DFT results

amorphous InGaZnO_x (In/Ga/Zn molar ratio 3/1/1), O atom (bonded to 4 In; 3.16 Å from the defect) at interstitial H (charge -1; as H on metal; nearest metals Zn at 1.9 Å, In at 1.9 Å, In at 2.1 Å, In at 3.1 Å and In at 3.2 Å); HSE06 on r²SCAN geometries (remark: such values missed their lab check; a learned potential made the glass; usually not the lowest form at this charge; includes a lasting rearrangement of the glass); electric quadrupole coupling constant C_Q of the O-17 nucleus 4.20 MHz